{"compound": "delta-tungsten carbide", "system": "(20-21)-oriented surface", "method": "r2SCAN+rVV10", "specific surface energy [J m⁻²]": 4.33, "measured": "WC (P-6m2): mean surface energy = 2.8 J/m²"}
{"compound": "PdAu5Cd", "space_group": "Cm, no. 8", "method": "r²SCAN", "mean atomic volume [Å3/atom]": 17.4}
{"compound": "SmPd2Au3", "space_group": "Imm2", "method": "LDA", "mean atomic volume [Å3/atom]": 17.7}
{"compound": "CN-terminated C-face 3C-SiC(111) under −2.3% strain", "method": "GGA-PBEsol", "remark": "counted from the hydrogen-terminated face", "Δ(surface stress) [N/m]": -2.84}
{"compound": "PdCu5", "space_group": "P-6m2, no. 187", "method": "GGA-PBE", "E_f [eV per atom]": -0.01}
{"compound": "H3CO–Si–NH–Si–OCH3 surface dimer under +1.5% strain", "method": "GGA-PBE", "energy cost of strain and steric crowding [eV per dimer]": 0.24, "ionization energy EI [eV]": 3.46}
{"compound": "SrCa3O4", "space_group": "I4/mmm", "method": "r²SCAN", "ε_STH − ε_VBM [eV]": 1.18}
{"compound": "KNaO", "space_group": "P4/nmm, no. 129", "method": "r2SCAN+rVV10", "mass density [g/cm³]": 2.72, "energy above the convex hull of competing phases [meV per atom]": -5, "crystal binding energy relative to isolated atoms [eV per atom]": 2.94}